Gd-doped m-HfO₂ (P21/c), 6.25 cat% Gd, with 1.56% compensating O vacancies, in-plane cell vectors of the polar phase's (001) plane scaled by +2% biaxial strain, own orientation of lowest energy, one special quasi-random Hf₃₀Gd₂O₆₃ cell
functional: r2SCAN+rVV10
effective coordination number of Gd: 6.8
mean bond length of Gd: 2.290 Å
effective coordination number of Hf: 6.6
mean bond length of Hf: 2.122 Å
effective coordination number of O: 3.4
mean bond length of O: 2.129 Å

HfO₂ in the monoclinic P21/c phase, Gd substituting on 3.12% of cation sites and F on 1.56% of anion sites, fully relaxed, single Hf₃₁GdO₆₃F SQS
functional: r2SCAN+rVV10
effective coordination number of Gd: 6.9
mean bond length of Gd: 2.265 Å
effective coordination number of Hf: 6.7
mean bond length of Hf: 2.127 Å
effective coordination number of O: 3.4
mean bond length of O: 2.130 Å